r2SCAN + SOC gives Ba$_{3}$(PSe$_{4}$)(PO$_{4}$) [P$\bar{1}$, No. 2] a undoped carriers of each sign (900 K) of 2.2e+15 per cm³.
HSE06 + SOC gives n-type carriers in BaCaZnSb$_{2}$ [Cmc2$_{1}$, No. 36] a Seebeck coefficient at 600 K (doping 1e+18 per cm³) of -298 μV/K, a Seebeck coefficient at 600 K (doping 1e+19 per cm³) of -265 μV/K and a Seebeck coefficient at 600 K (doping 1e+20 per cm³) of -104 μV/K.
r2SCAN predicts that ThB$_{4}$O$_{8}$ [C2/c, No. 15] (at a temperature of 600 K) has a lattice thermal conductivity of 6.0 W/(m K), an isotopically pure lattice thermal conductivity of 6.1 W/(m K), a lattice thermal conductivity in 100 nm grains of 4.8 W/(m K), a lattice thermal diffusivity of 1.6 mm²/s, an isochoric heat capacity of 3.86 MJ/(m³ K) and a heat capacity weighted anharmonic linewidth percent of frequency of 1.7.
r2SCAN+rVV10 and r2SCAN gives Sr$_{2}$ZnSb$_{2}$ [Cmc2$_{1}$, No. 36] (remark: signs depend on the cell's orientation) a piezoelectric strain coefficient (d15) of -1.5 pC/N, a piezoelectric strain coefficient (d24) of -14.4 pC/N, a piezoelectric strain coefficient (d31) of -7.2 pC/N, a piezoelectric strain coefficient (d32) of -22.3 pC/N and a piezoelectric strain coefficient (d33) of 41.4 pC/N.
r2SCAN+U and HSE06 predicts that Sr$_{2}$MnSn$_{2}$O$_{8}$ [C2/m, No. 12] has a highest polar longitudinal frequency of 671 cm-1.
r2SCAN + SOC predicts that positive charge carriers (holes) in BaZrGe$_{2}$O$_{7}$ [C2, No. 5] has a Seebeck coefficient at 300 K (doping 1e+18 per cm³) of 688 μV/K, a Seebeck coefficient at 300 K (doping 1e+19 per cm³) of 490 μV/K, a Seebeck coefficient at 300 K (doping 1e+20 per cm³) of 297 μV/K and a Seebeck coefficient at 300 K (doping 1e+21 per cm³) of 132 μV/K.
r2SCAN gives Ca$_{3}$PbH$_{2}$ [Cmcm, No. 63] (at a temperature of 600 K) a lattice thermal conductivity within one 100 nm grain (a) of 0.88 W/(m K), a lattice thermal conductivity within one 100 nm grain (b) of 0.69 W/(m K) and a lattice thermal conductivity within one 100 nm grain (c) of 1.3 W/(m K).
r2SCAN + SOC gives positive charge carriers (holes) in Sr$_{2}$SnSe$_{3}$ [Immm, No. 71] a Seebeck coefficient at 900 K (doping 1e+18 per cm³) of 701 μV/K, a Seebeck coefficient at 900 K (doping 1e+19 per cm³) of 504 μV/K, a Seebeck coefficient at 900 K (doping 1e+20 per cm³) of 305 μV/K and a Seebeck coefficient at 900 K (doping 1e+21 per cm³) of 97 μV/K.
r2SCAN + SOC predicts that n-type carriers in pyrite-type GeN$_{2}$ has a Seebeck coefficient at 600 K (doping 1e+18 per cm³) of -687 μV/K, a Seebeck coefficient at 600 K (doping 1e+19 per cm³) of -489 μV/K, a Seebeck coefficient at 600 K (doping 1e+20 per cm³) of -294 μV/K and a Seebeck coefficient at 600 K (doping 1e+21 per cm³) of -123 μV/K.
r2SCAN predicts that stillwellite-type barium borophosphate has a rms displacement along one axis at 298 K (Ba) of 0.085 Å, a rms displacement along one axis at 298 K (B) of 0.077 Å, a rms displacement along one axis at 298 K (P) of 0.074 Å and a rms displacement along one axis at 298 K (O) of 0.099 Å.
HSE06 + SOC gives YNb$_{3}$S$_{6}$ [P6$_{3}$/mcm, No. 193] a undoped conductivity over relaxation time (a, 600 K) of 0.0012 ×10¹⁸ per Ω m s, a undoped conductivity over relaxation time (a, 900 K) of 0.037 ×10¹⁸ per Ω m s, a undoped conductivity over relaxation time (c, 600 K) of 0.0017 ×10¹⁸ per Ω m s and a undoped conductivity over relaxation time (c, 900 K) of 0.043 ×10¹⁸ per Ω m s.
r2SCAN+U gives MnCr2TeO8 [Cmmm] (remark: may be too low, without LO-TO splitting) a highest phonon frequency of 802 cm-1.